DFT results

- Pd3Zn2O8 in C2/m: DFT-PBEsol (remark: doubtful) effective mass of electrons 0.88 m₀
- RbTlZn2Sb2 in P-3m1: MS-B86bl effective mass of electrons 0.05 m₀
- Tl4CdHgSi2Te8 in P-42m: DFT-r2SCAN effective mass of electrons 0.19 m₀
- Mg2Hg2STe3 in Pm: DFT (LDA) (remark: doubtful: the gap is so narrow that the bands may be inverted) effective mass of electrons 0.06 m₀
- BaCaZnNSb in P21/m: WC effective mass of electrons 0.69 m₀
- Cu2HgSiTeS3 in Cm: DFT-r2SCAN (remark: doubtful) effective mass of electrons 0.16 m₀
- SbTeCl in P3m1, two-dimensional structure, 1 ML: HISS+SOC effective mass of electrons 0.17 m₀
- Mg5SeTe4 in I-4m2: LMBJ effective mass of electrons 0.28 m₀
- AcFBrI in R3m: HSEsol effective mass of electrons 0.63 m₀
- Cs2KCrBr6 in Fm-3m: r2SCAN+rVV10 effective mass of electrons 1.02 m₀
- TiSiC2 in R3m: DFT-r2SCAN effective mass of electrons 0.83 m₀
- Mg3Zn5O8 in Pm: DFT-PBEsol effective mass of electrons 0.22 m₀